Simulation summary

- C [Fd-3m], Mg on C's site next to a vacancy of C, charge -2, spin 1, about D3d symmetry, nucleus: Mg with 6 C at 2.06 to 2.07 Å, part of the defect, 2.06 Å from the atom with the most spin: hybrid DFT (HSE06) ²⁵Mg NQCC -8.74 MHz, asymmetry parameter η 0.00, Voronoi spin population of the atom 0.048 electrons, s-orbital spin population in the atom's PAW sphere -0.009 electrons, p-orbital spin population in the atom's PAW sphere -0.013 electrons, atomic d spin population ρ$_d$ (PAW sphere) 0.050 electrons
- amorphous oxide with a metal composition of In:Ga:Zn = 1:3:6, O atom (bonded to 2 Ga and 2 Zn; 3.24 Å from the defect) at an O vacancy holding two H (charge +2; as one H on metal and a hydroxyl; the missing O was bonded to 4 Zn; nearest metals Zn at 1.8 Å, Zn at 2.1 Å, Zn at 2.7 Å, Zn at 2.9 Å and Ga at 3.5 Å): DFT (r2SCAN) (remark: such values missed their lab check; a learned potential made the glass) ¹⁷O quadrupolar coupling constant C_Q 3.37 MHz, electric field gradient asymmetry parameter 0.52
- aqueous [Pb(C6H4O7)(H2O)]²⁻, distorted seesaw, singlet, ligand bound by 1 alcohol O and 2 carboxyl O; ligand, in any protonation state: citrate: B3LYP-D4/C-PCM with no outer waters highest harmonic vibrational frequency 3815 cm^-1
- amorphous In-Ga oxide (In:Ga = 3:1), In atom (bonded to 5 O; 3.21 Å from the defect) at interstitial H (charge -1; as H on metal; nearest metals In at 1.8 Å, In at 1.9 Å, In at 2.9 Å, In at 3.2 Å and In at 3.3 Å): DFT (r2SCAN) (remark: such values missed their lab check, which had only other elements; a learned potential made the glass; usually not the lowest form at this charge) indium-115 quadrupolar coupling C_Q 256 MHz, electric field gradient asymmetry parameter 0.69
- distorted, bare (100) slab of cubic TaN, C atom (in C12H30N4W; bonded to 3 H and C; one of 6 alike) of reacted W(NtBu)2(NMe2)2 (split into C10H24N3W (on N and Ta) and C2H6N (on Ta)), coverage 0.65 × 10¹⁴ cm⁻²: RPBE ΔSCF on r²SCAN+rVV10 geometries (remark: its lab check passed, but had no case like this; the thin slab distorts; the surface is metastable, as it has a lower form; the slab is probably too thin, so it may be 0.4 eV off; other products may be lower; the hole is probably overscreened in this small cell) binding energy of the C 1s photoemission line (zero at the Fermi level, calibrated using one measured line) 285.44 eV
- p(2×2) buckled-dimer reconstruction of clean Ge(100), band of the C-H stretch of CH3 bonded to N (the lower in wavenumber of 2 such; one mode per cell) at the reacting site after the step Hf(NEtMe)4 → Hf(NEtMe)3* + NEtMe*, 1.3 nm² per periodic cell: DFT (PBEsol) (remark: another conformer than in r2SCAN+rVV10; the product may have lower forms) average interatomic distance in the bonds that stretch 1.109 Å
- amorphous In-Ga-O with In:Ga = 1:1, O atom (bonded to 1 In and 2 Ga; 3.74 Å from the defect) at interstitial H (charge +1; as a hydroxyl; nearest metals Ga at 2.4 Å, Ga at 2.5 Å, In at 2.6 Å, In at 2.6 Å and In at 2.7 Å): DFT (r2SCAN) (remark: not checked against measurements; a learned potential made the glass; without the cell's charged background, about 0.2 eV higher per unit of positive charge; with the core hole its sign may differ) O 1s XPS binding energy shift (initial-state approximation) referenced to the mean of all O sites in the defect-free film 0.63 eV, initial-state O 1s core-level shift (CLS) from the same atom's binding energy in the pristine structure 0.55 eV
- perovskite KNbO3, (110) film at 0% biaxial strain, space group R3m, pseudocubic axes a ≤ b: PBEsol on r²SCAN+rVV10 geometries (remark: this method missed its lab check; one mode may be slightly unstable) electronic dielectric constant along a 5.46, electronic dielectric constant ε$_∞$ along b 5.46, ε^∞_cc 5.47
- gas-phase dissociative ionization e⁻ + PtMe2(PMe3) → PtMe2 + PMe3⁺ + 2 e⁻: ωB97M-V//ωB97X-D3(BJ) (remark: not checked against measurements) minimum energy thermochemically required for the reaction at 0 K 9.54 eV
- the reaction Si2Cl6* → SiCl2SiCl3* + Cl* on Si-terminated NiSi2(111) precovered with 5.2 CH2CHCH2 per nm², 1.15 nm² cell: RPBE//rev-vdW-DF2 (remark: the surface itself rearranges; the layer has a lower arrangement that the search missed; the search may have missed a lower arrangement of the layer; the barrier may be too low, as DFT didn't follow the whole path; the reactant is unbound in this method, so this means little) activation energy from the adsorbed reactant 3.25 eV
- reaction Mo(N(CH3)2)4* + H* → Mo(N(CH3)2)3* + HN(CH3)2* on Mo(321) precovered with 10.8 H per nm², slab cell with a surface area of 1.67 nm²: RPBE//rev-vdW-DF2 (remark: only an estimate, as no saddle converged) activation energy E$_a$ (reference: reactants adsorbed separately) 1.21 eV
- amorphous In-Zn-O with In:Zn = 1:5, O atom (bonded to 4 Zn at 1.96 to 2.19 Å), quenched, defect-free, sample ID 6: HSE06 on r²SCAN geometries (remark: such values missed their lab check; a learned potential made the glass) ¹⁷O quadrupolar coupling constant C_Q -2.10 MHz
- entrance-channel complex of the gas-phase W(NH$_2$)Br$_4$ + NH$_3$ → W(NH$_2$)$_2$Br$_3$ + HBr protolysis, doublet state: PBE0-D3(BJ)//ωB97X-D3(BJ) (remark: not checked against measurements; strong spin-orbit coupling is left out) H − H(separated reactants) at 298 K -102.3 kJ/mol
- Nb-doped Ti(0001) (one substitutional dopant, site 2.2 Å below the surface): rev-vdW-DF2 (remark: magnetic, but relaxed without spin) Nb height above the topmost atoms of the clean surface -2.05 Å, Nb displacement from the ideal lattice site 0.11 Å, distance between Nb and the closest Ti atom 2.74 Å, q$_{Bader}$(Nb) -1.31 e, largest shift in a host atom's position 0.10 Å
- a-SiO$_2$ (4.1 OH/nm²), Si atom (in a molecule with no bond to the surface; bonded to F and 3 C) of intact adsorbed SiMe3F, coverage 0.69 × 10¹⁴ cm⁻²: r²SCAN ΔSCF on r²SCAN+rVV10 geometries (remark: its lab check passed, but had no case like this; one small patch, and a learned potential made the glass; the surface is metastable, as it has a lower form) Si 2p3/2 binding energy (referenced to the vacuum level of the adsorbate-free surface, calibrated to one measured line) 106.59 eV, binding energy offset of the silicon 2p3/2 photoemission peak from the substrate's own peak -2.27 eV, initial-state contribution to the substrate-referenced silicon 2p3/2 binding-energy shift -2.17 eV, final-state (screening) contribution to the Si 2p3/2 binding energy shift from the substrate line -0.10 eV
- columbium [Im$\bar{3}$m], Ag diffusion by exchange with a vacancy, Nb-site substitutional–vacancy pair, vacancy also on the Nb site: DFT (r2SCAN) (remark: not checked against measurements) migration energy for three-dimensional diffusion 0.93 eV, highest transition-state energy among the impurity hops, referenced to the ground-state impurity–vacancy complex 0.93 eV, solute–vacancy binding energy (positive = attractive) 0.22 eV
- barium metatitanate [P4mm], brittle cleavage parallel to the (001) crystallographic plane, tetragonal perovskite, separation between atomic layers 1.97 Å apart, one side ending in O, the other in Ba: DFT (r2SCAN) (remark: in r2SCAN the structure is unstable, or nearly so, even before it's strained) bonds cut per unit area of the cleavage plane 25.4 per nm²
- theta-aluminum(III) oxide, Hf–vacancy complex (Hf$_{\mathrm{Al}}$–V$_{\mathrm{Al}}$), charge -1, spin 1/2, on the Al site with 4 O at a mean 1.77 Å and the Al site with 6 O at a mean 1.93 Å, about Cs symmetry, nucleus: O with 2 Al at 1.89 to 1.90 Å, with the most spin: DD-PBE0 on HSE06 geometries isotropic hyperfine parameter a for ¹⁷O -53.6 MHz, ¹⁷O anisotropic hfi parameter (A∥ − a)/2 -135 MHz, C$_Q$(¹⁷O) -15.8 MHz, Voronoi spin population of the atom 0.920 electrons
- Si-Si bond scission by HF(aq) in Si(OH)$_3$-Si(GeH$_3$)$_3$ (a molecular model of SiGe), plus 3 explicit H2O, etchant conc. 1 M, proceeding associatively: r²SCAN-D4/SMD//B3LYP-D4 (remark: this method missed its lab check) effective activation Gibbs energy at 25 °C (maximum rise above the lowest preceding minimum, reactants included) 54.3 kJ/mol, log₁₀(k$_{TST}$/s⁻¹) per bond (25 °C, [etchant] = 1 M) 3.3
- amorphous In-Ga-Zn oxide (In:Ga:Zn = 10:1:1), O atom (bonded to 2 In and 1 Ga at 1.87 to 2.02 Å), defect-free, quenched sample 5: DFT (r2SCAN) (remark: such values missed their lab check; a learned potential made the glass) ¹⁷O quadrupolar coupling constant C_Q 5.14 MHz, electric field gradient asymmetry parameter 0.39
- interstitial O near the Al$_2$O$_3$/GaAs(001) interface, the GaAs being Ga-terminated, 0.7 Å into the GaAs from interface 2, the lower cation-terminated (001) face of GaAs against Al2O3, bonded to 4 Al at charge 0, bonded to 2 Al at charge -2, Fermi level at the VBM of GaAs, against O2 molecules: HISS (remark: one site in one model; its depth differs with its charge; not checked against measurements) E$_{form}$(q = -2) 0.13 eV
- monoclinic hafnium(IV) oxide, Sc–Ta complex (Sc$_{\mathrm{Hf}}$–Ta$_{\mathrm{Hf}}$), charge -1, spin 1/2, about C1 symmetry, nucleus: Ta with 7 O at 2.01 to 2.24 Å, part of the defect and with the most spin: PBEsol on HSE06 geometries (remark: transition-metal guests' couplings missed their lab check; much of the isotropic part may be the PAW potential's error; the PAW potential made test molecules' isotropic parts too large; the orbital term is left out, and may be large; the isotropic part lacks core polarization) isotropic hyperfine interaction parameter for tantalum-181 -262 MHz
- monoclinic P21/c phase of HfO$_2$ with 3.12% of the O atoms removed for charge compensation and 12.5% of the cations replaced by La, layer by layer, in adjacent cation planes normal to the b axis of the ferroelectric phase, unstrained Hf$_{28}$La$_4$O$_{62}$ supercell: r²SCAN+rVV10 average Bader charge of La 2.13 e, average Bader charge of Hf 2.71 e, average Bader charge of O -1.36 e
- SiH$_3$SiH$_2$SiH$_2$ adsorbed on silicon-terminated RhSi(011) with the MnP structure (lattice axes b < a < c) and a precoverage of 12.6 Si per nm², slab cell with a surface area of 1.58 nm²: r²SCAN+rVV10//rev-vdW-DF2 (remark: the same calculation in rev-vdW-DF2 missed its lab check on clean surfaces; the search may have missed a lower arrangement of the layer) reaction energy of formation from gaseous SiH$_4$ and gaseous H$_2$ -0.87 eV, change in E$_{ads}$ with respect to the pristine surface (positive = less strongly bound) 1.16 eV